Calculated properties

RhFeZr<sub>2</sub> [Cmmm] by PBEsol (remark: doubtful: it relaxed to a cell whose proportions differ from the given one's by over 8%) => calculated E<sub>g</sub> 0.00 eV
Ca<sub>2</sub>RbCsAs<sub>2</sub> [P4mm] by RS-DDH => calculated E<sub>g</sub> 2.15 eV
Al<sub>4</sub>ZnP<sub>4</sub>S [R3m] by r2SCAN+SOC => average volume per atom 20.4 Å^3/atom
indium monosulfide [Pnnm], (010) biaxial strain, ε = -1.5% by r2SCAN => static k value 14.2
WMo<sub>3</sub>V<sub>6</sub> [Amm2] by PET-OMAD-S (machine-learned potential) => G<sub>VRH</sub> 40.68 GPa, Hill Young's modulus E<sub>H</sub> 114.5 GPa, highest Gamma-point phonon wavenumber of the calculated cell 278.9 1/cm, V<sub>3</sub>W<sub>2</sub>–V<sub>3</sub>Mo<sub>2</sub> mixing energy (I4/mmm endmembers as reference) 1.048 meV/atom, Poisson's ratio (Voigt–Reuss–Hill average) 0.407, speed of sound (longitudinal, polycrystalline) 5.281 km/s
BaSr2In3Sn3H3 [R3] by HSE06 => ΔH<sub>f</sub> -0.46 eV atom⁻¹
Y3O4I [P4/mmm] by LDA => ΔH<sub>f</sub> -3.66 eV atom⁻¹
WAl<sub>6</sub>O<sub>12</sub> [R-3] by SevenNet-0 (machine-learned potential) => average volume per atom 9.3 Å^3/atom
chalcopyrite magnesium germanium phosphide, biaxially strained by +2% in the (100) plane, cell otherwise fixed by HSE06 => calculated E<sub>g</sub> 2.21 eV [experiment: unstrained MgGeP2 (sphalerite, F-43m): band gap 2.0 eV]
ZrSc7Sb4 [I-42m] by PBEsol => average volume per atom 22.4 Å^3/atom
In<sub>3</sub>N<sub>2</sub>P [P31m] by r2SCANh => calculated direct gap E<sub>g</sub>,dir 0.187 eV
SnCdBa [P6<sub>3</sub>/mmc] by PET-OMAD-S (machine-learned potential) => bulk elastic modulus 31 GPa